First-principles data

Formula, Space group, System, Theory, Remark, Result
AuSnSb2, Cmmm, -, HISS, -, volume 25.4 Å³ per atom
Sc3RhAl3Si2, P-62m, -, LDA (VWN), -, density of states within about 0.2 eV of the Fermi level 0.351 states/eV per atom
Ca2PbCl6, C2/m, on the lattice of Ca2PbBr6, r²SCAN+rVV10, -, computed smallest direct gap 4.369 eV
LaAlSi2, P-3m1, -, HSE06, doubtful: it includes the strain energy of another functional's geometry, formation energy -0.57 eV per atom